Calculated properties

[B3LYP-D4/C-PCM] first transition state in the aqueous cleavage of the Si-O bond of Si(OSiH3)2(CH3)-OSiH3 (a cluster model of a low-k organosilicate) by water (helped by F⁻), 3 further explicit waters, etchant at 1 mol/L, associative path; at this point: Si-O forms: Si-O distance (bond to the leaving group) = 1.657 Å, magnitude of the imaginary frequency = 68 cm-1, Si-O distance (forming bond) = 2.188 Å, angle between the forming bond and the bond to the leaving group = 83 degrees
[B3LYP-D4/C-PCM] first intermediate in the aqueous cleavage of the Si-O bond of SiF3-OSi(OH)3 (a cluster model of SiO2) by H3PO4 with H3O⁺, 3 further explicit waters, etchant at 1 mol/L, its parts already together, associative path; at this point: adduct: Si-O distance (bond to the leaving group) = 1.636 Å
[B3LYP-D4/C-PCM] the third transition state in the aqueous cleavage of the Si-O bond of Si(OH)2F-OSiH3 (a cluster model of SiO2) by acid hydrolysis with H3O⁺, 2 further explicit waters, etchant at 1 mol/L, associative path; at this point: Si-O breaks: Si-O distance (bond to the leaving group) = 2.297 Å, magnitude of the imaginary frequency = 131 cm-1
[B3LYP-D4/C-PCM] first transition state in the aqueous cleavage of the Si-O bond of Si(OH)2-O in the ring Si(OH)2O(Si(OH)2O)2 (a cluster model of strained SiO2) by HF, 3 further explicit waters, etchant at 1 mol/L, associative path; at this point: Si-F forms and H transfer: Si-O distance (bond to the leaving group) = 1.651 Å, magnitude of the imaginary frequency = 169 cm-1, Si-F distance (forming bond) = 2.123 Å, angle between the forming bond and the bond to the leaving group = 82 degrees
[B3LYP-D4/C-PCM] the intermediate in the aqueous cleavage of the Si-O bond of Si(OH)2-O in the ring Si(OH)2O(SiH2O) (a cluster model of strained SiO2) by water (helped by H3PO4), 3 further explicit waters, etchant at 1 mol/L, associative path; at this point: adduct: Si-O distance (bond to the leaving group) = 1.792 Å
[B3LYP-D4/C-PCM] the first transition state in the aqueous cleavage of the Si-O bond of Si(OH)3-OSi(OH)3 (a cluster model of SiO2) by HF2⁻, 4 further explicit waters, etchant at 1 mol/L, associative path; at this point: Si-F forms: Si-O distance (bond to the leaving group) = 1.631 Å, magnitude of the imaginary frequency = 182 cm-1, Si-F distance (forming bond) = 2.211 Å, angle between the forming bond and the bond to the leaving group = 85 degrees
[ωB97X-D3(BJ)] gas-phase reaction Si(CH3)3(NHSi(CH3)3) + Si(OH)(NH2)3 → Si(CH3)3(OSi(NH2)3) + Si(CH3)3(NH2), second reactant: a molecular model of a silanol on nitride; surface modeled: silicon nitride: Si-O distance (new bond in the first product) = 1.65 Å, Si-O Mayer bond order (new bond in the first product) = 1.10, Hirshfeld charge on the Si at the reaction site in the first product = 0.45 e, H-N distance (new bond in the second product) = 1.01 Å, H-N Mayer bond order (new bond in the second product) = 0.95
[B3LYP-D4/C-PCM] second intermediate in the cleavage of the Si–O bond of the SiO₂ cluster model Si(OSiH₃)₂F-OSiH₃ by NH₂O⁻ in aqueous solution, 3 further explicit waters, etchant at 1 mol/L, associative path; at this point: adduct: Si-O distance (bond to the leaving group) = 1.760 Å
[ωB97X-D3(BJ)] gaseous Si(O)HMe⁻, doublet, anion of: hydrido(methyl)oxosilicon: Si-O distance = 1.568 Å, Si-H distance (center to ligand) = 1.537 Å, Si-C distance = 1.921 Å, C-Si-H angle = 102 degrees, C-Si-O angle = 116 degrees, H-Si-O angle = 116 degrees
[B3LYP-D4/C-PCM] the second transition state in the aqueous cleavage of the Si-O bond of SiF3-OSiH3 (a cluster model of SiO2) by H2PO4⁻, 3 further explicit waters, etchant at 1 mol/L, associative path; at this point: Si-O forms: Si-O distance (bond to the leaving group) = 1.644 Å, magnitude of the imaginary frequency = 76 cm-1, Si-O distance (forming bond) = 2.932 Å, angle between the forming bond and the bond to the leaving group = 178 degrees
[B3LYP-D4/C-PCM] first intermediate in the aqueous cleavage of the Si-O bond of Si(OH)3-OSi(OH)3 (a cluster model of SiO2) by H2O2 (keeping its O-O bond), 3 further explicit waters, etchant at 1 mol/L, associative path; at this point: adduct: Si-O distance (bond to the leaving group) = 1.666 Å
[ωB97X-D3(BJ)] the reactant complex of the gas-phase ligand exchange Cu(acac)2 + SiH2Cl2 → Cu(acac)Cl + SiH2ClOC(CH3)(CHC(CH3)(O)), doublet; acac: acetylacetonate: Si-O distance (bond that the reaction forms) = 2.99 Å, Si-O Mayer bond order (bond that the reaction forms) = 0.04
[ωB97X-D3(BJ)] gaseous SiOF2, name: difluorooxosilicon: Si-O distance = 1.501 Å, Si-F distance (center to ligand) = 1.569 Å, F-Si-F angle = 105 degrees, F-Si-O angle = 128 degrees
[B3LYP-D4/C-PCM] first transition state in the aqueous cleavage of the Si-O bond of SiF3-OAs(OH)2 (a cluster model of arsenic-doped oxide) by HF, 3 further explicit waters, etchant at 1 mol/L, associative path; at this point: Si-F forms and H transfer: Si-O distance (bond to the leaving group) = 1.595 Å, magnitude of the imaginary frequency = 107 cm-1, Si-F distance (forming bond) = 2.405 Å, angle between the forming bond and the bond to the leaving group = 81 degrees
[B3LYP-D4/C-PCM] intermediate in the aqueous cleavage of the Si-O bond of SiH(OSiH3)2-OSiH3 (a cluster model of hydrogen silsesquioxane) by water (helped by H3PO4), 3 further explicit waters, etchant at 1 mol/L, associative path; at this point: adduct: Si-O distance (bond to the leaving group) = 1.671 Å
[B3LYP-D4/C-PCM] third transition state in the aqueous cleavage of the Si-O bond of Si(OPO(OH)2)(OSiH3)2-OSiH3 (a cluster model of SiO2) by acid hydrolysis with H3O⁺, 3 further explicit waters, etchant at 1 mol/L, associative path; at this point: Si-O breaks and H transfer: Si-O distance (bond to the leaving group) = 2.062 Å, magnitude of the imaginary frequency = 373 cm-1